Computed values

r2SCAN+rVV10 predicts that In3SbS4 (P21/m, no. 11) has a theoretical band gap of 1.51 eV.
HSE gives LiCd2GaTe4 (I-42m, no. 121) a theoretical band gap of 2.08 eV.